DFT results

CInNb₃ in #63
functional: LDA
calculated VBM–CBM gap: 0.00 eV

Cu₁₂Ga₃Ge in #42, (100) biaxial strain, ε = +1%
functional: GGA-PBEsol
average volume per atom: 12.2 Å³/atom